Computed values

The (110) surface of Ta5Ni4P4 (I4/m) (ending in Ni over Ta) was studied in r²SCAN, where its shift of the outer Ni atoms toward the vacuum, relative to the slab midplane equals -0.29 Å.
The (001) face of tetragonal Y2AgAu3Al4 (No. 115) (terminated by a half-occupied layer of AgAu over Al) was studied in r²SCAN, where its mean tensile surface stress (τ11 + τ22)/2 equals 1.7 N/m.
Pd_Al in wurtzite AlN (in the growth that favours it most) was studied in r²SCAN with HSE06 band edges, where its formation energy at the VBM for charge state -3 equals 16.36 eV.
Within r²SCAN, the (110) face of cubic Zn2Ge3O8 (No. 212) (terminated by a half-occupied layer of Ge4O4 over 2 O, from the bulk band edges) is found to have an ionization potential of 7.68 eV.
Ga on Zr's site next to N on O's site in monoclinic ZrO2 (P21/c) was studied in r²SCAN, where its pair binding energy for Ga_Zr′ + N_O^••••• -> (Ga_Zr–N_O)^•••• (positive = bound) equals 2.58 eV, its pair binding energy for Ga_Zr′ + N_O^•••• -> (Ga_Zr–N_O)^••• (positive = bound) equals 2.53 eV and its pair binding energy for Ga_Zr′ + N_O′ -> (Ga_Zr–N_O)′′ (positive = bound) equals -0.07 eV.
Within HSE, the H_i–Be_Si center in 4H-SiC (No. 186) (remark: shallow levels aren't counted) is found to have a most positive stable net charge of 0 e and a lowest charge at which the defect is stable of -1 e.
N_Se in tetragonal Ga4SnSb2Se (No. 121) (in the growth that favours it most) was studied in r²SCAN+rVV10 with HSE06 band edges, where its formation energy at the VBM for charge state 0 equals 2.04 eV and its formation energy at the VBM for charge state -1 equals 2.06 eV.
orthorhombic Ag2SnSe3 (No. 44) was studied in r²SCAN+rVV10, where its volume per atom equals 27.3 Å3/atom.